| Crystal | Symmetry | Functional | Result |
|---|---|---|---|
| triclinic bismuth tungsten oxide Bi14WO24 | P1 | r²SCAN shifted to the HSE06 gap + spin-orbit coupling | refractive index at 589 nm in a direction 15° from the b axis 2.41; refractive index at 589 nm for light polarized at 4° to a 2.42; principal refractive index at 589 nm (axis inclined 24° to c) 2.43 |
| rhombohedral lithium thallium rhodium fluoride LiTl2Rh3F12 | R-3m | r²SCAN shifted to the HSE06 gap | refractive index perpendicular to the c axis at 589 nm 1.87; refractive index along the c axis at 589 nm 1.79 |
| CsBiSnBr6 | P312 | r²SCAN+rVV10 shifted to the HSE06 gap | refractive index perpendicular to the c axis at 589 nm 2.12; refractive index along the c axis at 589 nm 2.10 |
| orthorhombic gadolinium bismuth chromium oxide GdBiCr2O8 | Imm2 | r²SCAN+U shifted to the HSE06 gap | refractive index for 589 nm light polarised parallel to the a-axis 2.60; refractive index n_b at 589 nm 2.75; refractive index along the c axis at 589 nm 2.56 |
| trigonal WMo3Te4Se4 | P3m1 | r²SCAN+rVV10 shifted to the HSE06 gap | refractive index perpendicular to the c axis at 589 nm 4.98; refractive index along the c axis at 589 nm 3.92 |
| monoclinic B18H16S2 | P21/c | r²SCAN+rVV10 shifted to the HSE06 gap | refractive index at 589 nm for light polarized at 5° to a 1.86; refractive index n_b at 589 nm 1.90; index of refraction at 589 nm almost perpendicular to the ab-plane 2.05 |
| kaolinite (Al2Si2O5(OH)4) | - | r²SCAN+rVV10 shifted to the HSE06 gap | refractive index at 589 nm in a direction 28° from the b axis 1.54; refractive index at 589 nm for light polarized at 58° to a 1.55; index of refraction at 589 nm almost perpendicular to the ab-plane 1.58 |
| rhombohedral calcium bismuth tantalum oxide Ca2BiTaO6 | R-3 | r²SCAN shifted to the HSE06 gap + spin-orbit coupling | refractive index perpendicular to the c axis at 589 nm 2.34; refractive index along the c axis at 589 nm 2.31 |
| orthorhombic Zn2VO4(OH) | Pnma | r²SCAN shifted to the HSE06 gap | refractive index for 589 nm light polarised parallel to the a-axis 2.06; refractive index n_b at 589 nm 2.04; refractive index along the c axis at 589 nm 2.06 |
| orthorhombic thallium titanium sulfide Tl2TiS4 | Pbca | r²SCAN+rVV10 shifted to the HSE06 gap | refractive index for 589 nm light polarised parallel to the a-axis 4.40; refractive index n_b at 589 nm 3.56; refractive index along the c axis at 589 nm 3.41 |
| tetragonal barium holmium zinc oxide Ba5Ho8Zn4O21 | I4/m | r²SCAN shifted to the HSE06 gap | refractive index perpendicular to the c axis at 589 nm 2.01; refractive index along the c axis at 589 nm 2.00 |
| monoclinic cesium lithium uranium sulfide Cs2Li2US4 | C2/m | r²SCAN+rVV10 shifted to the HSE06 gap | principal refractive index at 589 nm (axis inclined 3° to c) 2.04; refractive index nearly perpendicular to (100) at a wavelength of 589 nm 2.11; refractive index n_b at 589 nm 2.25 |
| monoclinic magnesium chromium fluoride MgCrF4 | C2/c | r²SCAN+U shifted to the HSE06 gap | refractive index at 589 nm for light polarized at 53° to a 1.46; refractive index n_b at 589 nm 1.47; principal refractive index at 589 nm (axis inclined 31° to c) 1.48 |
| monoclinic LaNiTeO6 | C2 | r²SCAN+U shifted to the HSE06 gap | principal refractive index at 589 nm (axis inclined 27° to c) 1.99; refractive index at 589 nm for light polarized at 29° to a 2.20; refractive index n_b at 589 nm 2.31 |
| triclinic C10H10Br6N2O2U | P-1 | r²SCAN+rVV10 shifted to the HSE06 gap | refractive index at 589 nm for light polarized at 26° to a 1.69; refractive index at 589 nm in a direction 47° from the b axis 1.85; refractive index at 589 nm in a direction 43° from the b axis 2.00 |
| monoclinic Na2PdS8O26 | P21/c | r²SCAN shifted to the HSE06 gap | principal refractive index at 589 nm (axis inclined 32° to c) 1.57; refractive index n_b at 589 nm 1.63; refractive index at 589 nm for light polarized at 43° to a 1.64 |
| orthorhombic BiAsS3 | Pnma | r²SCAN shifted to the HSE06 gap + spin-orbit coupling | refractive index for 589 nm light polarised parallel to the a-axis 3.86; refractive index n_b at 589 nm 3.99; refractive index along the c axis at 589 nm 3.93 |
| C10H6N8 | P21/c | r²SCAN+rVV10 shifted to the HSE06 gap | principal refractive index at 589 nm (axis inclined 18° to c) 1.63; refractive index n_b at 589 nm 1.92; refractive index at 589 nm for light polarized at 20° to a 2.29 |
| wolframite NiWO4 | - | r²SCAN+U shifted to the HSE06 gap | refractive index n_b at 589 nm 2.28; principal refractive index at 589 nm (axis inclined 28° to c) 2.38; refractive index at 589 nm for light polarized at 28° to a 2.42 |
| trigonal W3MoSe4S4 | P3m1 | r²SCAN+rVV10 shifted to the HSE06 gap | refractive index perpendicular to the c axis at 589 nm 4.65; refractive index along the c axis at 589 nm 3.24 |
| triclinic C4H3Cl4O4Rb | P-1 | r²SCAN+rVV10 shifted to the HSE06 gap | refractive index at 589 nm in a direction 22° from the b axis 1.61; principal refractive index at 589 nm (axis inclined 15° to c) 1.64; refractive index at 589 nm for light polarized at 20° to a 1.74 |
| triclinic C17H19ClO | P-1 | r²SCAN+rVV10 shifted to the HSE06 gap | principal refractive index at 589 nm (axis inclined 7° to c) 1.71; refractive index at 589 nm in a direction 24° from the b axis 1.75; refractive index at 589 nm for light polarized at 42° to a 1.85 |
| Ca2Zn2Sb3 | C2/m | r²SCAN+rVV10 shifted to the HSE06 gap | principal refractive index at 589 nm (axis inclined 55° to c) 3.78; refractive index n_b at 589 nm 4.16; refractive index at 589 nm for light polarized at 19° to a 4.53 |
| monoclinic C10H15NO3 | P21 | r²SCAN+rVV10 shifted to the HSE06 gap | refractive index at 589 nm for light polarized at 12° to a 1.61; principal refractive index at 589 nm (axis inclined 21° to c) 1.67; refractive index n_b at 589 nm 1.69 |